Task: estimate the r2SCAN with HSE06 band edges result for a CrP<sub>2</sub>/β-Ga<sub>2</sub>O<sub>3</sub>(010) stack (remark: this method failed its lab check).
Answer: electron Schottky barrier 0.51 eV and hole Schottky barrier 3.67 eV